Computed values

With HSE06 hybrid DFT, we obtain for O_i point defect near the interface of a-HfO2 on a-SiO2 (a-HfO2, distance to interface 2 = 2.1 Å, q = 0: bonds to 1 Hf + 1 Si, q = -2: bonds to 2 Hf + 1 Si) (remark: one site in one model; its depth differs with its charge) a net spin moment (charge state -1) of 1 μB, a length of the O atom's shortest bond, to Si (charge state -1) of 1.610 Å, an intrinsic atomic orbital (IAO) charge of the O atom (charge state -1) of -0.85 e and a largest Hirshfeld spin of one atom, on O (charge state -1) of 0.65 μB.
Calculations on an In atom (bonded to 6 O; 3.45 Å from the defect) at interstitial H (charge -1; as a hydroxyl; nearest metals Zn at 2.6 Å, In at 2.6 Å, In at 2.7 Å, In at 2.8 Å and In at 2.8 Å) in amorphous In-Zn oxide (In:Zn = 5:1) with r2SCAN meta-GGA (remark: such values missed their lab check, which had only other elements; a learned potential made the glass; it may ionize in a larger cell; metals trap two of the electrons, and in HSE06 such forms are almost never as stable as charge +1; includes a lasting rearrangement of the glass; the sign means little, as η is near 1) yield a quadrupole coupling C_Q of ¹¹⁵In of 143 MHz and a field-gradient asymmetry η of 0.92.
With r2SCAN meta-GGA, we obtain for the recoil ejection of AlF from the surface of initially bare α-Al2O3(0001), then modified (O replaced by 2 F: 7.3 per nm²) (kick along the outward normal to the group AlF as a whole, which has 1 Al-O and 2 Al-F bonds to the surface and whose Al lies 0.88 Å below the highest atom, 1.37 nm² cell at 0 K) a length of its Al-O bond to the surface (before the kick) of 1.72 Å, a mean length of its Al-F bonds to the surface (before the kick) of 1.77 Å, a Al-F bond length within the group (before the kick) of 1.64 Å, a total Bader charge of the group (before the kick) of 1.68 e, a Bader charge of the kicked Al (before the kick) of 2.51 e and a mean Bader charge of the F bonded to it (before the kick) of -0.86 e.
Calculations on the O atom (of those within 4 Å) whose 1s level changes most at an O vacancy holding one H (charge +1) in amorphous In-Ga-Zn oxide (In:Ga:Zn = 1:3:6) with HSE06 on r2SCAN geometries (remark: such values missed their lab check; a learned potential made the glass; some sites include a lasting rearrangement of the glass) yield a size of the quadrupole coupling C_Q of ¹⁷O (mean over 24 sites) of 3.97 MHz, a size of the quadrupole coupling C_Q of ¹⁷O (lowest of 24 sites) of 1.90 MHz, a size of the quadrupole coupling C_Q of ¹⁷O (highest of 24 sites) of 6.11 MHz, a scatter (1σ) of the size of the quadrupole coupling C_Q of ¹⁷O (over 24 sites) of 1.36 MHz, a size of the quadrupole coupling C_Q of ¹⁷O (mean over the 4 sites where it's bonded to 2 Ga and 1 Zn) of 5.17 MHz and a size of the quadrupole coupling C_Q of ¹⁷O (mean over the 5 sites where it's bonded to 1 Ga and 2 Zn) of 5.05 MHz.
With r2SCAN+rVV10, we obtain for a C atom (bonded to 3 H and Ga; C-Ga 1.94 Å) of intact adsorbed GaMe3 on amorphous HfO2 surface at a coverage of 6.7 F atoms per nm² (adsorbed at an areal density of 0.84/nm²) (remark: one small patch, and a learned potential made the glass; the surface is metastable, as it has a lower form) a bond length C-H of 1.09 Å and a height above the adsorbate-free surface's top heavy atom of -0.3 Å.
With rev-vdW-DF2, we obtain for an ordered monolayer of the carboxylic acid C8H8O2 (R-COOH → RCOO* + ½ H2, R = benzyl) on bare TiN(100) (3.2 molecules per nm², 2 per cell) (remark: this kind of calculation missed its lab check; such changes were mostly too negative) a change in work function on coating of 0.26 eV.
With HSE06 hybrid DFT, we obtain for Ga on Si's site in ZrSiO4 (I41/amd) (remark: the host's gap may be too narrow; not checked against measurements) a transition level above valence band (0/-1) of 0.71 eV and a transition level below conduction band (0/-1) of 5.75 eV.
With HSE06 hybrid DFT, we obtain for an Al vacancy near the interface of Si3N4 on the polar faces of Al0.25Ga0.75N (3.9 Å into the Al0.25Ga0.75N from interface 2, the N face, (000-1), of Al0.25Ga0.75N against Si3N4, at a site bonded to 4 N) (remark: one site in one model; this method missed its lab check) a vertical level above valence band of Al0.25Ga0.75N (charge +1 to 0) of 1.64 eV, a relaxation energy after the vertical transition (charge +1 to 0) of 0.57 eV, a vertical level above valence band of Al0.25Ga0.75N (charge 0 to +1) of 0.54 eV, a relaxation energy after the vertical transition (charge 0 to +1) of 0.53 eV and a mass-weighted displacement ΔQ between the charge states (+1/0) of 1.8 amu^½ Å.
With PBEsol ΔSCF on r2SCAN geometries, we obtain for a Ti–vacancy defect pair (TiMo–VS) in 2H-MoS2 (2H polytype, at the measured lattice, charge 0, atom: Mo with 5 S at 2.32 to 2.39 Å, 2.5 Å from the defect) (remark: such values missed their lab check, which had only other elements; the ground state's spin is unsure) a core-level Mo 3d binding-energy shift (relative to the perfect crystal) of -0.46 eV.
With optB86b-vdW on r2SCAN geometries, we obtain for vacancy-assisted Zr migration in hexagonal AlTi2C (No. 194) (substitutional on the Al site, paired with V_Al) (remark: the same calculation in r2SCAN missed its lab check; an upper bound) an activation energy of diffusion at a fixed vacancy concentration of 0.83 eV.
With HSE06 hybrid DFT, we obtain for B on Si's site near the interface of SiO2 on Si0.75Ge0.25(001) strained to Si (3.5 Å into the Si0.75Ge0.25 from interface 1) (remark: one site in one model; shallow levels aren't counted) a stable charge across the gap of Si0.75Ge0.25 of -1 e.
With rev-vdW-DF2, we obtain for the reaction IrCp(CO)2* → IrCp(CO)* + CO* on Ir(111) precovered with 1.2 (Cp) per nm² (A = 1.61 nm²) (remark: this method missed its lab check on clean surfaces' barriers; an adsorbate's ring lies on the surface, and has nearly left its metal) an activation barrier from the adsorbed reactant of 0.40 eV.